At the binary-encounter-Bethe (BEB) theory on Hartree-Fock orbitals with an ωB97M-V threshold level, gaseous Rh(EtCp)(CO)2 (name: dicarbonyl(ethylcyclopentadienyl)rhodium) (remark: not checked against measurements; Hartree-Fock's electronic state may differ from DFT's) shows an electron-impact ionization rate coefficient (Maxwellian electrons, kT = 2 eV) of 9e-16 m³/s, an electron-impact ionization rate coefficient (Maxwellian electrons, kT = 3 eV) of 5.6e-15 m³/s, an electron-impact ionization rate coefficient (Maxwellian electrons, kT = 5 eV) of 3.2e-14 m³/s and an electron-impact ionization rate coefficient (Maxwellian electrons, kT = 10 eV) of 1.6e-13 m³/s.

According to binary-encounter-Bethe (BEB) theory on Hartree-Fock orbitals with an ωB97M-V threshold, gaseous ZrF2(NMe2) (name: (dimethylamido)difluorozirconium) (remark: not checked against measurements; Hartree-Fock's electronic state may differ from DFT's) has an electron-impact ionization rate coefficient (Maxwellian electrons, kT = 2 eV) of 7.1e-16 m³/s, an electron-impact ionization rate coefficient (Maxwellian electrons, kT = 3 eV) of 3.6e-15 m³/s, an electron-impact ionization rate coefficient (Maxwellian electrons, kT = 5 eV) of 1.8e-14 m³/s and an electron-impact ionization rate coefficient (Maxwellian electrons, kT = 10 eV) of 8.6e-14 m³/s.

According to binary-encounter-Bethe (BEB) theory on Hartree-Fock orbitals with an ωB97M-V threshold, gaseous GeHCl (name: chlorogermylene) (remark: not checked against measurements) has an electron-impact ionization rate coefficient (Maxwellian electrons, kT = 2 eV) of 2.8e-16 m³/s, an electron-impact ionization rate coefficient (Maxwellian electrons, kT = 3 eV) of 2.1e-15 m³/s, an electron-impact ionization rate coefficient (Maxwellian electrons, kT = 5 eV) of 1.3e-14 m³/s and an electron-impact ionization rate coefficient (Maxwellian electrons, kT = 10 eV) of 6e-14 m³/s.

According to binary-encounter-Bethe (BEB) theory on Hartree-Fock orbitals with an ωB97M-V threshold, gaseous Sb(SH)3 (name: tris(sulfanyl)antimony) (remark: not checked against measurements) has an electron-impact ionization rate coefficient (Maxwellian electrons, kT = 2 eV) of 6.9e-16 m³/s, an electron-impact ionization rate coefficient (Maxwellian electrons, kT = 3 eV) of 5.1e-15 m³/s, an electron-impact ionization rate coefficient (Maxwellian electrons, kT = 5 eV) of 2.9e-14 m³/s and an electron-impact ionization rate coefficient (Maxwellian electrons, kT = 10 eV) of 1.3e-13 m³/s.

According to binary-encounter-Bethe (BEB) theory on Hartree-Fock orbitals with an ωB97M-V threshold, gaseous HCHO (name: formaldehyde) (remark: not checked against measurements) has an electron-impact ionization rate coefficient (Maxwellian electrons, kT = 2 eV) of 5.3e-17 m³/s, an electron-impact ionization rate coefficient (Maxwellian electrons, kT = 3 eV) of 4.9e-16 m³/s, an electron-impact ionization rate coefficient (Maxwellian electrons, kT = 5 eV) of 3.6e-15 m³/s and an electron-impact ionization rate coefficient (Maxwellian electrons, kT = 10 eV) of 2.1e-14 m³/s.

At the binary-encounter-Bethe (BEB) theory on Hartree-Fock orbitals with an ωB97M-V threshold level, gaseous SiH2(OH) (name: dihydrido(hydroxo)silicon) (remark: not checked against measurements) shows an electron-impact ionization rate coefficient (Maxwellian electrons, kT = 2 eV) of 2.9e-16 m³/s, an electron-impact ionization rate coefficient (Maxwellian electrons, kT = 3 eV) of 1.7e-15 m³/s, an electron-impact ionization rate coefficient (Maxwellian electrons, kT = 5 eV) of 9.2e-15 m³/s and an electron-impact ionization rate coefficient (Maxwellian electrons, kT = 10 eV) of 4.2e-14 m³/s.

According to binary-encounter-Bethe (BEB) theory on Hartree-Fock orbitals with an ωB97M-V threshold, gaseous BCl3(NH3) (name: amminetrichloroboron) (remark: not checked against measurements) has an electron-impact ionization rate coefficient (Maxwellian electrons, kT = 2 eV) of 2.7e-16 m³/s, an electron-impact ionization rate coefficient (Maxwellian electrons, kT = 3 eV) of 2.5e-15 m³/s, an electron-impact ionization rate coefficient (Maxwellian electrons, kT = 5 eV) of 1.8e-14 m³/s and an electron-impact ionization rate coefficient (Maxwellian electrons, kT = 10 eV) of 9.7e-14 m³/s.

At the binary-encounter-Bethe (BEB) theory on Hartree-Fock orbitals with an ωB97M-V threshold level, gaseous TaCl4(NSi2H6) (name: tetrachloro(disilylamido)tantalum) (remark: not checked against measurements; Hartree-Fock's electronic state may differ from DFT's) shows an electron-impact ionization rate coefficient (Maxwellian electrons, kT = 2 eV) of 3.8e-16 m³/s, an electron-impact ionization rate coefficient (Maxwellian electrons, kT = 3 eV) of 3.9e-15 m³/s, an electron-impact ionization rate coefficient (Maxwellian electrons, kT = 5 eV) of 2.9e-14 m³/s and an electron-impact ionization rate coefficient (Maxwellian electrons, kT = 10 eV) of 1.7e-13 m³/s.

According to binary-encounter-Bethe (BEB) theory on Hartree-Fock orbitals with an ωB97M-V threshold, gaseous TaCl4(StBu) (name: (tert-butanethiolato)tetrachlorotantalum) (remark: not checked against measurements; Hartree-Fock's electronic state may differ from DFT's) has an electron-impact ionization rate coefficient (Maxwellian electrons, kT = 2 eV) of 4.7e-16 m³/s, an electron-impact ionization rate coefficient (Maxwellian electrons, kT = 3 eV) of 4.5e-15 m³/s, an electron-impact ionization rate coefficient (Maxwellian electrons, kT = 5 eV) of 3.4e-14 m³/s and an electron-impact ionization rate coefficient (Maxwellian electrons, kT = 10 eV) of 1.9e-13 m³/s.

At the binary-encounter-Bethe (BEB) theory on Hartree-Fock orbitals with an ωB97M-V threshold level, gaseous WCl5(SMe) (name: pentachloro(methanethiolato)tungsten) (remark: not checked against measurements; Hartree-Fock's electronic state may differ from DFT's) shows an electron-impact ionization rate coefficient (Maxwellian electrons, kT = 2 eV) of 4.5e-16 m³/s, an electron-impact ionization rate coefficient (Maxwellian electrons, kT = 3 eV) of 4.1e-15 m³/s, an electron-impact ionization rate coefficient (Maxwellian electrons, kT = 5 eV) of 3e-14 m³/s and an electron-impact ionization rate coefficient (Maxwellian electrons, kT = 10 eV) of 1.7e-13 m³/s.

According to binary-encounter-Bethe (BEB) theory on Hartree-Fock orbitals with an ωB97M-V threshold, gaseous Ni(MeCp)2 (name: bis(methylcyclopentadienyl)nickel) (remark: not checked against measurements; Hartree-Fock's electronic state may differ from DFT's) has an electron-impact ionization rate coefficient (Maxwellian electrons, kT = 2 eV) of 1.7e-15 m³/s, an electron-impact ionization rate coefficient (Maxwellian electrons, kT = 3 eV) of 9.2e-15 m³/s, an electron-impact ionization rate coefficient (Maxwellian electrons, kT = 5 eV) of 4.6e-14 m³/s and an electron-impact ionization rate coefficient (Maxwellian electrons, kT = 10 eV) of 2.1e-13 m³/s.

At the binary-encounter-Bethe (BEB) theory on Hartree-Fock orbitals with an ωB97M-V threshold level, gaseous VO (name: vanadium monoxide) (remark: not checked against measurements; Hartree-Fock's electronic state may differ from DFT's) shows an electron-impact ionization rate coefficient (Maxwellian electrons, kT = 2 eV) of 6.4e-16 m³/s, an electron-impact ionization rate coefficient (Maxwellian electrons, kT = 3 eV) of 3e-15 m³/s, an electron-impact ionization rate coefficient (Maxwellian electrons, kT = 5 eV) of 1.3e-14 m³/s and an electron-impact ionization rate coefficient (Maxwellian electrons, kT = 10 eV) of 4.8e-14 m³/s.

According to binary-encounter-Bethe (BEB) theory on Hartree-Fock orbitals with an ωB97M-V threshold, gaseous Zn(OtBu)2 (name: bis(tert-butoxo)zinc) (remark: not checked against measurements) has an electron-impact ionization rate coefficient (Maxwellian electrons, kT = 2 eV) of 4.2e-16 m³/s, an electron-impact ionization rate coefficient (Maxwellian electrons, kT = 3 eV) of 3.7e-15 m³/s, an electron-impact ionization rate coefficient (Maxwellian electrons, kT = 5 eV) of 2.7e-14 m³/s and an electron-impact ionization rate coefficient (Maxwellian electrons, kT = 10 eV) of 1.6e-13 m³/s.

At the binary-encounter-Bethe (BEB) theory on Hartree-Fock orbitals with an ωB97M-V threshold level, gaseous Co(CO)3 (name: tricarbonylcobalt) (remark: not checked against measurements; Hartree-Fock's electronic state may differ from DFT's) shows an electron-impact ionization rate coefficient (Maxwellian electrons, kT = 2 eV) of 3.9e-16 m³/s, an electron-impact ionization rate coefficient (Maxwellian electrons, kT = 3 eV) of 2.1e-15 m³/s, an electron-impact ionization rate coefficient (Maxwellian electrons, kT = 5 eV) of 1.1e-14 m³/s and an electron-impact ionization rate coefficient (Maxwellian electrons, kT = 10 eV) of 5.6e-14 m³/s.

According to binary-encounter-Bethe (BEB) theory on Hartree-Fock orbitals with an ωB97M-V threshold, gaseous Mo(C4H6)(CO)3 (name: (butadiene)tricarbonylmolybdenum) (remark: not checked against measurements; Hartree-Fock's electronic state may differ from DFT's) has an electron-impact ionization rate coefficient (Maxwellian electrons, kT = 2 eV) of 1.4e-15 m³/s, an electron-impact ionization rate coefficient (Maxwellian electrons, kT = 3 eV) of 7.3e-15 m³/s, an electron-impact ionization rate coefficient (Maxwellian electrons, kT = 5 eV) of 3.5e-14 m³/s and an electron-impact ionization rate coefficient (Maxwellian electrons, kT = 10 eV) of 1.6e-13 m³/s.

According to binary-encounter-Bethe (BEB) theory on Hartree-Fock orbitals with an ωB97M-V threshold, gaseous Si(nPr)(OMe)3 (name: trimethoxy(propyl)silane) (remark: not checked against measurements) has an electron-impact ionization rate coefficient (Maxwellian electrons, kT = 2 eV) of 2.6e-16 m³/s, an electron-impact ionization rate coefficient (Maxwellian electrons, kT = 3 eV) of 2.7e-15 m³/s, an electron-impact ionization rate coefficient (Maxwellian electrons, kT = 5 eV) of 2.2e-14 m³/s and an electron-impact ionization rate coefficient (Maxwellian electrons, kT = 10 eV) of 1.3e-13 m³/s.

According to binary-encounter-Bethe (BEB) theory on Hartree-Fock orbitals with an ωB97M-V threshold, gaseous Hf(GeH3)Cl3 (name: trichloro(germyl)hafnium) (remark: not checked against measurements; Hartree-Fock's electronic state may differ from DFT's) has an electron-impact ionization rate coefficient (Maxwellian electrons, kT = 2 eV) of 3.4e-16 m³/s, an electron-impact ionization rate coefficient (Maxwellian electrons, kT = 3 eV) of 3.2e-15 m³/s, an electron-impact ionization rate coefficient (Maxwellian electrons, kT = 5 eV) of 2.3e-14 m³/s and an electron-impact ionization rate coefficient (Maxwellian electrons, kT = 10 eV) of 1.2e-13 m³/s.

At the binary-encounter-Bethe (BEB) theory on Hartree-Fock orbitals with an ωB97M-V threshold level, gaseous AsH2(NMe2) (name: (dimethylamino)arsine) (remark: not checked against measurements) shows an electron-impact ionization rate coefficient (Maxwellian electrons, kT = 2 eV) of 4.7e-16 m³/s, an electron-impact ionization rate coefficient (Maxwellian electrons, kT = 3 eV) of 3.2e-15 m³/s, an electron-impact ionization rate coefficient (Maxwellian electrons, kT = 5 eV) of 1.9e-14 m³/s and an electron-impact ionization rate coefficient (Maxwellian electrons, kT = 10 eV) of 9.1e-14 m³/s.

According to binary-encounter-Bethe (BEB) theory on Hartree-Fock orbitals with an ωB97M-V threshold, gaseous SiF3(Me-amd) (name: (N,N'-dimethylacetamidinato)trifluorosilane) (remark: not checked against measurements) has an electron-impact ionization rate coefficient (Maxwellian electrons, kT = 2 eV) of 2.5e-16 m³/s, an electron-impact ionization rate coefficient (Maxwellian electrons, kT = 3 eV) of 2e-15 m³/s, an electron-impact ionization rate coefficient (Maxwellian electrons, kT = 5 eV) of 1.4e-14 m³/s and an electron-impact ionization rate coefficient (Maxwellian electrons, kT = 10 eV) of 9e-14 m³/s.

At the binary-encounter-Bethe (BEB) theory on Hartree-Fock orbitals with an ωB97M-V threshold level, gaseous B(OMe)2 (name: dimethoxoboron) (remark: not checked against measurements) shows an electron-impact ionization rate coefficient (Maxwellian electrons, kT = 2 eV) of 3e-16 m³/s, an electron-impact ionization rate coefficient (Maxwellian electrons, kT = 3 eV) of 1.9e-15 m³/s, an electron-impact ionization rate coefficient (Maxwellian electrons, kT = 5 eV) of 1.1e-14 m³/s and an electron-impact ionization rate coefficient (Maxwellian electrons, kT = 10 eV) of 6.1e-14 m³/s.

At the binary-encounter-Bethe (BEB) theory on Hartree-Fock orbitals with an ωB97M-V threshold level, gaseous Ir(thd)(CO)2 (name: dicarbonyl(2,2,6,6-tetramethyl-3,5-heptanedionato)iridium) (remark: not checked against measurements; Hartree-Fock's electronic state may differ from DFT's) shows an electron-impact ionization rate coefficient (Maxwellian electrons, kT = 2 eV) of 8.1e-16 m³/s, an electron-impact ionization rate coefficient (Maxwellian electrons, kT = 3 eV) of 6.2e-15 m³/s, an electron-impact ionization rate coefficient (Maxwellian electrons, kT = 5 eV) of 4.2e-14 m³/s and an electron-impact ionization rate coefficient (Maxwellian electrons, kT = 10 eV) of 2.3e-13 m³/s.

According to binary-encounter-Bethe (BEB) theory on Hartree-Fock orbitals with an ωB97M-V threshold, gaseous WO2Me (name: methyldioxotungsten) (remark: not checked against measurements; Hartree-Fock's electronic state may differ from DFT's) has an electron-impact ionization rate coefficient (Maxwellian electrons, kT = 2 eV) of 1.4e-16 m³/s, an electron-impact ionization rate coefficient (Maxwellian electrons, kT = 3 eV) of 1.3e-15 m³/s, an electron-impact ionization rate coefficient (Maxwellian electrons, kT = 5 eV) of 9.6e-15 m³/s and an electron-impact ionization rate coefficient (Maxwellian electrons, kT = 10 eV) of 5.6e-14 m³/s.

According to binary-encounter-Bethe (BEB) theory on Hartree-Fock orbitals with an ωB97M-V threshold, gaseous Mo(OH)3 (name: trihydroxomolybdenum) (remark: not checked against measurements; Hartree-Fock's electronic state may differ from DFT's) has an electron-impact ionization rate coefficient (Maxwellian electrons, kT = 2 eV) of 2.2e-16 m³/s, an electron-impact ionization rate coefficient (Maxwellian electrons, kT = 3 eV) of 1.7e-15 m³/s, an electron-impact ionization rate coefficient (Maxwellian electrons, kT = 5 eV) of 1.1e-14 m³/s and an electron-impact ionization rate coefficient (Maxwellian electrons, kT = 10 eV) of 5.9e-14 m³/s.

According to binary-encounter-Bethe (BEB) theory on Hartree-Fock orbitals with an ωB97M-V threshold, gaseous Ru(dmae) (name: (2-dimethylaminoethoxo)ruthenium) (remark: not checked against measurements; Hartree-Fock's electronic state may differ from DFT's; a ground state's spin is unsure) has an electron-impact ionization rate coefficient (Maxwellian electrons, kT = 2 eV) of 1.5e-15 m³/s, an electron-impact ionization rate coefficient (Maxwellian electrons, kT = 3 eV) of 7.8e-15 m³/s, an electron-impact ionization rate coefficient (Maxwellian electrons, kT = 5 eV) of 3.7e-14 m³/s and an electron-impact ionization rate coefficient (Maxwellian electrons, kT = 10 eV) of 1.6e-13 m³/s.